Calculated properties

In12GaSn3 (P4/mmm)
functional: r²SCAN
remark: doubtful
DOS near EF (about ±0.4 eV): 0.485 states/eV per atom

Cu2ZnSnSe2Te2 (Fmm2), Co substituting for Cu, 1 in 8
functional: PBEsol
DOS near EF (about ±0.4 eV): 0.237 states/eV per atom
degree of spin polarisation around EF: -18.87 %
total spin moment ms of the cell: 2.111 μB
largest atomic spin magnetic moment: 1.626 μB

Ba3TiFe2O9 (P-3m1)
functional: rSCAN
largest atomic spin magnetic moment: 3.441 μB

Hg3ZnSe4(1 0 0) (I-42m), d_slab = 12.0 Å
functional: HSE06
electron affinity: 5.25 eV

Mn2GeI6 (P-31m)
functional: HSEsol
remark: not the ground state
computed electronic band gap: 3.18 eV

U2Pd2In(1 0 0) (P4/mbm), d_slab = 3.7 Å
functional: PBEsol
net magnetic moment μ: 1.00 Bohr magnetons per atom

NiO2F(1 1 0) (C2221), d_slab = 7.9 Å
functional: HSE06
remark: doubtful: the run may have ended in a false, metastable or unconverged electronic or spin state
vacuum work function: 5.37 eV

BaAu4Bi (F-43m), Ag(Au) defect, sublattice concentration 1/16
functional: PBEsol
substitution energy E_sub: 0.12 eV

Cu2SnS2Se(1 1 0) (Cmc21), d_slab = 11.6 Å
functional: r²SCAN
computed electronic band gap: 0.22 eV

CoAlCl6 (C2), free-standing 2D crystal, layer count 3
functional: HISS
computed Eg^dir: 4.225 eV

CsKSiH6 (F-43m), neutral H interstitial, 72-atom cell, from the pure elements
functional: MS1
remark: doubtful: it includes the strain energy of another functional's geometry
energy of formation: 1.42 eV

Sc2BiO2(1 0 1) (I4/mmm), d_slab = 10.5 Å
functional: PBEsol
E_surf: 0.97 J m-2

La2AuCu (Pmn21), (100) surface, 9.3 Å film
functional: HSE06
remark: doubtful: it includes the strain energy of another functional's geometry
E_surf: 0.95 J m-2

Ca2BiSbO6 (R-3)
functional: r²SCAN
direction-averaged optical dielectric constant: 4.508
polarization-averaged long-wavelength refractive index: 2.123

manganese gallate (I-4), Al(Ga) defect (site 2 of 2), sublattice concentration 1/10
functional: HSE06
computed maximum bandgap in the neighbourhood of the Fermi energy: 2.779 eV
computed gap between the highest occupied and lowest unoccupied levels: 2.779 eV
total spin moment ms of the cell: 25 μB
largest atomic spin magnetic moment: 4.306 μB

HfPd4Zn5(1 1 0) (P4/mmm), d_slab = 6.5 Å
functional: HISS
computed electronic band gap: 0.00 eV